DFT results

| Formula | Space group | Case | Functional | Remark | Result |
|---|---|---|---|---|---|
| Mg2CoSn | P63/mmc | - | DFT (r2SCAN) | - | lattice parameter along the a axis 4.390 Å; c-axis lattice parameter 8.638 Å; ρ_calc 5.212 g/cc; average nearest-neighbor distance 2.677 Å; distance from magnesium to the closest atom in its first coordination shell 2.820 Å; longest Mg–neighbour distance in the first coordination sphere 2.998 Å |
| Lu4CTe3 | Cmmm | - | SevenNet-0 (machine-learned potential) | - | arithmetic mean of the Voigt and Reuss shear moduli 38.25 GPa; VRH-averaged elastic modulus E 97.52 GPa; VRH Poisson's ratio 0.275; polycrystalline longitudinal sound velocity 3.634 km s⁻¹; isotropic aggregate V_S 2.025 km s⁻¹; Debye temperature derived from elastic moduli 231.6 K |
| ZrMoN2 | P-6 | - | rev-vdW-DF2 | - | ΔE_f -1.21 eV/atom |
| Cs3SO4Br | P-43m | - | DFT (PBEsol) | without LO-TO splitting | highest-frequency Γ mode without LO–TO splitting 999 1/cm |
| Cu2ZnCdGa2S6 | P1 | +2.4% biaxial strain in the (001) plane, other dimensions held | GW (G0W0@PBE) | - | calculated band gap 0.79 eV |
| NaLiRaSnSe4 | I-4 | - | mTASK | - | absorption edge at α = 10 μm⁻¹ 3.765 eV; reflectance at 589 nm 12.50 %; refractive index at 589 nm 2.094; k at 589 nm 0.000; refractive index at 193 nm 2.445; k at 193 nm 0.977 |
| Fe5B2Si | I4/mcm | at 3 GPa | DFT (PBEsol) | - | density of states within about 0.4 eV of the Fermi energy 0.912 states/eV per atom; spin polarization P close to the Fermi level -40.05 %; largest on-site spin moment 1.865 Bohr magnetons |
| SnCd3STe3 | P3m1 | +1.6% biaxial strain in the (11-20) plane | SevenNet-0 (machine-learned potential) | - | E(ε) − E(0) 1.339 meV atom⁻¹; direction-averaged in-plane stress σ_ip (positive for tension) 0.403 GPa |
| LiRuSe3 | R-3 | - | SevenNet-l3i5 (machine-learned potential) | without LO-TO splitting | highest-frequency Γ mode without LO–TO splitting 283 1/cm |
| In2P2SnO8 | P-3 | - | r2SCAN+rVV10 | - | calculated lowest direct bandgap 3.117 eV |
| Sr5S4Se | C2/m | - | hybrid DFT (HSE06) | - | ΔE_f -2.29 eV/atom |
| In4AlP4Sb | Imm2 | -1.5% biaxial strain in the (001) plane | hybrid DFT (HSE06) | - | calculated band gap 0.93 eV |
| CTe2 | Pnma | - | HSE06+D3 | - | calculated lowest direct bandgap 1.839 eV |
| Cd3Hg5Se4Te4 | R3m | - | PET-OMat-S (machine-learned potential) | - | atomic volume 33.6 A^3/atom |
| Mn2Ag2AsS6 | C2/m | no spin | DFT (r2SCAN) | doubtful: it includes the strain energy of another functional's geometry | ΔE vs. FM start 681.9 meV per Mn atom |
| TaRu | Imma | - | DFT (PBEsol) | - | ΔE_f -0.22 eV/atom |
| Ni2SSe2 | R-3m | - | rev-vdW-DF2 | - | density of states within about 0.2 eV of the Fermi energy 0.623 states/eV per atom |
| Ce2CuO4 | I4/mmm | - | DFT (PBEsol) | - | atomic volume 12.9 A^3/atom |
| Fe3N2 | I4/mmm | spins alternating (100) planes | DFT (r2SCAN) | - | density of states within about 0.4 eV of the Fermi energy 0.885 states/eV per atom; largest on-site spin moment 3.150 Bohr magnetons; energy relative to the ferromagnetically initialized state 28.73 meV per Fe atom |
| Hf4FeCu3 | P4/mmm | - | DFT (r2SCAN) | - | ΔE_f -0.12 eV/atom |
| Lu2ScNbO7 | Cm | on the lattice of Lu2AlNbO7 | DFT (r2SCAN) | - | harmonic mean of the directional hole effective masses 2.102 m_0 |
| Sn3SeTe2 | C2/c | -2.4% biaxial strain in the (001) plane | SOGGA | - | E(ε) − E(0) 6.393 meV atom⁻¹; direction-averaged in-plane stress σ_ip (positive for tension) -1.352 GPa |
| Li4SnSiS6 | P1 | +1.5% uniaxial strain along [100] | hybrid DFT (HSE06) | - | calculated lowest direct bandgap 3.620 eV; median photon energy hν for optical transitions 7.943 eV; E(ε) − E(0) 0.693 meV atom⁻¹; uniaxial stress (+ tensile, − compressive) 0.760 GPa |
| Zr3TiO8 | P-43m | at 7.5 GPa | DFT (r2SCAN) | - | harmonic mean of the directional hole effective masses 2.305 m_0 |